Calculated properties

- theta-Al2O3, Vac_Al–Vac_O pair, charge -2, spin 1/2, on the Al site with 4 O at a mean 1.77 Å and the O site with 3 Al at a mean 1.83 Å, about Cs symmetry, nucleus: Al with 4 O at 1.75 to 1.81 Å, 3.29 Å from the atom with the most spin: r2SCAN on HSE06 geometries quadrupole coupling eQVzz/h of ²⁷Al 5.99 MHz, net spin on the atom (in its Voronoi cell) 0.009 electrons
- monoclinic HfO2, point defect N_i, charge +1, atom: O with 1 N at 1.47 Å and 3 Hf at 2.13 to 2.36 Å, 1.5 Å from the defect: r2SCAN Bader charge of O (ground state) -0.93 e, change in the Bader charge of O (from the perfect crystal) 0.36 e